Simulation summary

With hybrid DFT (HSE06), we obtain for the (10-11) surface of Pt2Ag3 [R-3m] (7.2 Å slab) a calculated energy gap of 0.00 eV.
Calculations on the (1 0 0) surface of MgTl2Cl4 [C2/m] (11.6 Å slab) with hybrid DFT (HSE06) yield a calculated energy gap of 4.27 eV.